First-principles data

NaRuF6 (space group R-3), Rh substituting for Ru, 1 in 4 by DFT-PBEsol → computed widest gap near the Fermi level 1.105 eV, computed gap between filled and empty levels 0.000 eV
GeInN3Zn (space group P2_1, no. 4), Si_Ge, 1 out of 6 by DD-r²SCANH → computed widest gap near the Fermi level 2.580 eV, computed gap between filled and empty levels 2.580 eV